Simulation summary

When rock-salt indium(III) nitride is calculated with DFT-HSE06, the computed band gap E<sub>g</sub> is 1.05 eV. In the lab, InN (P63mc) shows a band gap of 0.67 eV (direct).
We ran DFT-PBEsol on BaAuSi2P3 [P21/m] and found that its average electron effective mass is 0.42 m0.